With a collision-limit estimate on PBE0-D3(BJ), we obtain for the gas-phase reaction [LiCl]2 → 2 LiCl (remark: not checked against measurements) a maximum possible log10 k∞ at 200 °C, k∞ in s⁻¹ of -7.0, a maximum possible log10 k∞ at 300 °C, k∞ in s⁻¹ of -2.9 and a maximum possible log10 k∞ at 400 °C, k∞ in s⁻¹ of -0.1. Calculations on the F⁻ + CI₂⁺ ion-pair channel of gas-phase CFI₂ under electron impact with r2SCAN-D4//ωB97X-D3(BJ) (remark: not checked against measurements) yield a minimum energy thermochemically required for the reaction at 0 K of 9.13 eV. Calculations on the gas-phase dissociation SnMe2F2 → SnMe2F + F with CCSD(T)//ωB97X-D3(BJ) (remark: not checked against measurements) yield a BDE(0 K) of 5.28 eV. Calculations on wurtzite-structure AlN containing 16.7 at.% calcium and 8.33 at.% vanadium relative to total cations (zero external stress, single Al₃₆Ca₈V₄N₄₈ SQS cell, lowest-lying free (unconstrained) switching path found, 48-f.u. cell) with DFT (LDA) (remark: not checked against measurements) yield a ferroelectric switching barrier of 72.1 meV per formula unit. Calculations on Mo migration by the vacancy mechanism in Al3Sc (Pm-3m) (on Al's site, paired with a vacancy of Al) with DFT (r2SCAN) yield a QTAIM (Bader) net atomic charge of Mo at the saddle point of -1.38 e, a magnetic moment of Mo at the transition state of 0.48 μ_B, a relaxation volume at the saddle point of -0.9 Å3, a minimum Mo-Al distance at the transition state of 2.53 Å and a minimum Mo-Sc distance at the transition state of 2.74 Å. Calculations on an In atom (neighbours O at 2.05, 2.13, 2.16, 2.17 and 2.31 Å; nearest metal Ga at 3.10 Å; 2.26 Å from the defect) at an O vacancy (charge +2; the missing O was bonded to 2 In and 2 Ga; nearest metals In at 2.3 Å, Ga at 2.5 Å, In at 2.6 Å, Ga at 3.0 Å and Ga at 3.3 Å) in InGaZnO₄ (amorphous, low density, 5.53 g/cm³) with LAK ΔSCF on r2SCAN geometries (remark: not checked against measurements; a learned potential made the glass; without the cell's charged background, about 0.2 eV higher per unit of positive charge) yield a XPS chemical shift ΔEb of the In 3d level relative to its mean in the defect-free film of 0.53 eV. Calculations on the gas-phase reaction VCl3(NMe2) → VCl3 + NMe2 with a collision-limit estimate on ωB97M(2)//PBE0-D3(BJ) (remark: not checked against measurements) yield a maximum possible log10 k∞ at 200 °C, k∞ in s⁻¹ of -13.6, a maximum possible log10 k∞ at 300 °C, k∞ in s⁻¹ of -7.9 and a maximum possible log10 k∞ at 400 °C, k∞ in s⁻¹ of -3.9. Calculations on the reaction O-[C5H13O2Si]* + HfI4 → O-HfI3* + [C5H13O2Si]I at a full inhibitor layer of trimethoxy(propyl)silane (bound by Si(nPr)(OMe)3 + H* → SiC5H13O2* + CH4O; 2.8 per nm²) on amorphous SiO₂ with 4.1×10¹⁴ OH/cm² (1.45 nm² supercell, gas pressure 10 Pa) with transition-state theory on r2SCAN+rVV10 (remark: not checked against measurements; a higher saddle may lie on the way; an unconfirmed saddle; one patch of a glass that a learned potential made; the separated products may be too high; the slab has a lower form; with estimated vibrations) yield a log10 of the net turnover frequency in s⁻¹ at 150 °C, neglecting competing reactions of -30.0, a log10 of the net turnover frequency in s⁻¹ at 250 °C, neglecting competing reactions of -24.5 and a log10 of the net turnover frequency in s⁻¹ at 350 °C, neglecting competing reactions of -20.7. With LAK on r2SCAN geometries, we obtain for InAs (F-43m) with Se replacing 1.56% of the As atoms (2.8×10²⁰ cm⁻³) (non-SOC calculation, ordered array of charge-neutral dopants, undoped r2SCAN+rVV10 cell parameters) (remark: not checked against measurements) a calculated intrinsic band gap of the host material of 0.589 eV. Calculations on the reaction RhF6(g) + 5 SiH2I2(g) → RhSi(s) + 3/2 SiF4(g) + 5/2 SiI4(g) + 5 H2(g) with RPBE//rev-vdW-DF2 (remark: this method missed its lab check, putting depositions too far uphill) yield a ZPE-uncorrected reaction energy (electronic energies only) of -15.56 eV, a reaction free energy ΔG(T = 200 °C, pi = 1 bar for each gas) of -16.73 eV, a reaction free energy ΔG(T = 300 °C, pi = 1 bar for each gas) of -16.94 eV and a reaction free energy ΔG(T = 400 °C, pi = 1 bar for each gas) of -17.17 eV. With harmonic transition-state theory on rev-vdW-DF2, we obtain for SiClI₂(ads) → SiI₂(ads) + Cl(ads) on CoSi(100) with mixed Co/Si termination (remark: this method missed its lab check on barriers) a log10 kf(200 °C) in s⁻¹ of 8.7, a log10 kf(300 °C) in s⁻¹ of 9.4, a log10 kf(400 °C) in s⁻¹ of 9.8 and a log10 kb (s⁻¹ per site, unit coverages) at 300 °C of 7.7. With HISS, we obtain for an O vacancy with added 2 F near the interface of amorphous Al2O3 on amorphous In3GaZn2O8 (0.4 Å into the amorphous Al2O3 from interface 1) (remark: one site in one model; a lower structure may be missing; not checked against measurements) a defect passivation energy, F₂ molecule reference, mid-gap Fermi level of amorphous In₃GaZn₂O₈ (negative = energy released) of -4.29 eV and a ΔE for passivation by 2 HF with H₂ released, negative if exothermic, EF at mid-gap of a-In₃GaZn₂O₈ of 1.79 eV. Calculations on a substitutional Ru impurity at the Be site (Ru(Be)) in wurtzite BeO (#186) with r2SCAN with HSE06 band edges yield a zero-phonon line (ZPL) for electron capture at q = +1 of 5.56 eV, a structural relaxation energy after a defect of charge +1 captures an electron of 1.20 eV, an average phonon energy for electron capture in charge state +1 of 104 meV, a lower limit on the Huang–Rhys factor for electron capture by a center of charge +1 of 11.5, a classical electron capture barrier for charge state +1 of 3.93 eV and a free-to-bound emission linewidth at 300 K (electron capture in charge state +1) of 0.85 eV. With scalar-relativistic CCSD(T), we obtain for the F + I system (two neutral atoms in free space) (lowest state found, referenced to the free atoms) (remark: not checked against measurements) an interaction energy at a separation of 0.5 Å of 937.7 eV, an interaction energy at a separation of 0.6 Å of 534.2 eV, an interaction energy at a separation of 0.7 Å of 325.5 eV, an interaction energy at a separation of 0.8 Å of 204.6 eV, an interaction energy at a separation of 0.9 Å of 126.2 eV and an interaction energy at a separation of 1 Å of 75.26 eV. With rev-vdW-DF2, we obtain for AlCl₂F(ads) on IrAl(110) with Al/Ir termination (remark: this method missed its lab check on binding energies) a ΔG_ads (harmonic approximation, 200 °C, 10 Pa) of -0.88 eV, a ΔG_ads (harmonic approximation, 300 °C, 10 Pa) of -0.61 eV and a ΔG_ads (harmonic approximation, 400 °C, 10 Pa) of -0.35 eV. With DFT (LDA), we obtain for cubic rocksalt (B1) AlN with 8.33% erbium substitution on the cation sublattice (fully relaxed, single Al₄₄Er₄N₄₈ SQS) (remark: the same calculation in r2SCAN+rVV10 missed its lab check) an energy relative to the wurtzite phase of 223.6 meV per formula unit.